Calculated properties

Boltzmann transport at a constant relaxation time (r2SCAN's bands fitted to HSE06's, with spin-orbit coupling) predicts that 2H-tungsten ditelluride (P6₃/mmc) (temperature: 600, bands: hse06, doping: 19) has a Seebeck coefficient at 600 K and an electron concentration of 10¹⁹ cm⁻³ in the constant relaxation time approximation of -486 μV K⁻¹, an electron inertial (conductivity) effective mass at 600 K for n = 10¹⁹ cm⁻³ of 0.51 m_0, a Fermi surface complexity factor at an electron concentration of 10¹⁹ cm⁻³ and 600 K of 8.8, a maximum n-type power factor at 600 K (τ = 10 fs) of 67.1 μW/(cm K²), a peak thermoelectric power factor (PF) for electrons along the most favorable axis at 600 K with a constant relaxation time of 10 fs of 88.2 μW/(cm K²) and an n-type PF_best/PF_worst at 600 K and the optimal doping for the best axis of 3.5. Boltzmann transport at a constant relaxation time (r2SCAN's bands fitted to HSE06's, with spin-orbit coupling) predicts that Ag₂ZnSiTe₄ (Pmn2₁) (temperature: 600, bands: hse06, doping: 19) has a Seebeck coefficient at 600 K and an electron concentration of 10¹⁹ cm⁻³ in the constant relaxation time approximation of -205 μV K⁻¹, an electron inertial (conductivity) effective mass at 600 K for n = 10¹⁹ cm⁻³ of 0.21 m_0, a Fermi surface complexity factor at an electron concentration of 10¹⁹ cm⁻³ and 600 K of 1.1, a maximum n-type power factor at 600 K (τ = 10 fs) of 21.2 μW/(cm K²), a peak thermoelectric power factor (PF) for electrons along the most favorable axis at 600 K with a constant relaxation time of 10 fs of 61.5 μW/(cm K²) and an n-type PF_best/PF_worst at 600 K and the optimal doping for the best axis of 33.9. Boltzmann transport at a constant relaxation time (r2SCAN's bands fitted to HSE06's, with spin-orbit coupling) gives molybdenum ditelluride (MoTe₂) (P6₃/mmc) (temperature: 600, bands: hse06, doping: 19) a Seebeck coefficient at 600 K and an electron concentration of 10¹⁹ cm⁻³ in the constant relaxation time approximation of -428 μV K⁻¹, an electron inertial (conductivity) effective mass at 600 K for n = 10¹⁹ cm⁻³ of 0.44 m_0, a Fermi surface complexity factor at an electron concentration of 10¹⁹ cm⁻³ and 600 K of 5.6, a maximum n-type power factor at 600 K (τ = 10 fs) of 44.6 μW/(cm K²), a peak thermoelectric power factor (PF) for electrons along the most favorable axis at 600 K with a constant relaxation time of 10 fs of 50.0 μW/(cm K²) and an n-type PF_best/PF_worst at 600 K and the optimal doping for the best axis of 1.2.